With r²SCAN+rVV10, we obtain for La2Th2TlSb3 [P4/mmm] a net spin moment of 0.00 μ_B/atom.